| formula | symmetry | case | experiment | method | remark | result |
|---|---|---|---|---|---|---|
| 4H hexagonal silver | - | -2.4% [11-20] uniaxial strain | - | DFT-LDA | - | density of states within about 0.2 eV of the Fermi energy 0.266 states/eV per atom; mean Fermi velocity ⟨v_F⟩ 13.72 10⁵ m/s; stress along the uniaxial loading direction (positive for tension) -2.761 GPa |
| InGa₄Al₂Sb₇ | R3m | - | - | PET-OMat-S (machine-learned potential) | - | E_form -0.13 eV per atom |
| stannite copper cadmium tin selenide | I-42m | uniaxially strained by +4.5% along [001], zero transverse strain | - | PET-MAD-S 1.6 (machine-learned potential) | - | minimum optical phonon frequency ω_min at the Γ point (imaginary modes negative) 56.35 1/cm |
| zinc-blende CdSe | F-43m | -1.5% uniaxial strain along [111] | unstrained CdSe (zincblende, F-43m): band gap = 1.68 eV (300 K, direct) | HSE | - | calculated min. direct gap 1.463 eV |
| LuTaS₄ | C2/c | +1.5% [001] uniaxial strain | - | HSE | - | minimum optical phonon frequency ω_min at the Γ point (imaginary modes negative) 69.23 1/cm |
| B2 MnPd | Pm-3m | - | MnPd (P4/mmm): ordered moment = 4.4 μB (for Mn, neutron diffraction) | SCAN | not the ground state | density of states within about 0.2 eV of the Fermi energy 0.506 states/eV per atom; degree of spin polarisation around E_F -46.45 %; largest on-site spin moment 4.149 μB |
| D03 Mn₃Ga | Fm-3m | - | Mn3Ga (cubic D0_3, Fm-3m): saturation moment per atom = 0.133 μB (film, 300 K, on V-buffered MgO, possible atomic disorder) | r2SCAN-L | not the ground state | total magnetic moment per atom 1.53 μB per atom |
| BaCrNiAs₂ | I-4m2 | at 16 GPa | - | LAK | doubtful | total magnetic moment per atom 0.40 μB per atom |
| chalcopyrite CuGaTe2 | I-42d | +3% uniaxial strain along [100] | - | r²SCAN | - | minimum optical phonon frequency ω_min at the Γ point (imaginary modes negative) 59.58 1/cm |
| Ni2PdO4 | Cmmm | - | - | GAM | not the ground state | volume 11.5 Å³/atom |
| HfZr₂C | Cmmm | - | - | GGA-PBEsol | - | E_form -0.43 eV per atom |
| RbCsPtC₂ | P3m1 | - | - | GGA-PBEsol | without LO-TO splitting | highest phonon wavenumber at q = 0 (without LO–TO splitting) 1809 1/cm |
| Y₂C₃N₆ | C2/m | -1.2% equibiaxial strain in (001) | - | r²SCAN | without LO-TO splitting | highest phonon wavenumber at q = 0 (without LO–TO splitting) 2114 1/cm |
| KSeO₂H | P2₁/m | - | - | HSE | - | E_form -0.89 eV per atom |
| Rb2Na2SeTe | P4mm | on the lattice of Cs2Na2SeTe | - | DSH | - | calculated min. direct gap 3.351 eV |
| Zr₂Te₄SeS | Pm | - | - | r2SCAN+D3(BJ)-ATM | - | calculated energy gap 0.00 eV |